At the r²SCAN+U shifted to the HSE06 gap level, K3MnO4 (P2_13) shows an energy at which direct absorption first reaches 10 per micrometre of 3.87 eV, an α_dir(589 nm) of 0.00 per μm and a photovoltaic efficiency limit of a 0.5 μm film from direct optical transitions of 0.3 %.
At the r²SCAN level, Hf4Ru12C3 (P4/mmm) shows an occupation n_5d per Hf atom of 2.8, a barycentre of the filled part of the Hf 5d band referenced to the Fermi energy of -2.70 eV, an occupation n_4d per Ru atom of 7.1, a barycentre of the filled part of the Ru 4d band referenced to the Fermi energy of -2.64 eV, an occupation n_2p per C atom of 3.1 and a barycentre of the filled part of the C 2p band referenced to the Fermi energy of -5.80 eV.